First-principles data

bare RuAl (110) substrate, surface Ru atom (bonded to 6 Al and 4 Ru, and to C and O of the adsorbate; 0.1 Å above the adsorbate-free surface's top heavy atom; one of 3 alike) beside intact adsorbed Mo(CO)6, coverage 1.00 per nm² | RPBE ΔSCF on r2SCAN+rVV10 geometries (remark: its lab check passed, but had no case like this; at best metastable, as a reacted form is lower) | XPS chemical shift of Ru 3d5/2 from the substrate component 0.26 eV
alpha-Co, nearest-neighbor V_Co–Mo_Co pair, in the lowest form on its migration path | RPBE | site-projected magnetic moment at the solute, μ_solute -0.7 μB | defect-induced change in total magnetic moment -5.4 μB